Computed values

crystal & system & theory & remark & core-level C 1s binding-energy shift (relative to C bonded to 3 H and N in gaseous Ta(NtBu)(NMe2)3, a mean over 6 such atoms) [eV] \\
\hline
α-cristobalite SiO2(101) with 4.9 single silanols per nm² & C atom (in C10H29N4Ta; bonded to 3 H and N; one of 6 alike) of reacted Ta(NtBu)(NMe2)3 (turned into C10H29N4Ta (with H2 from the slab, on O)), coverage 0.61 per nm² & HSE06 ΔSCF on r2SCAN+rVV10 geometries & not checked against measurements; other products may be lower & 0.65 \\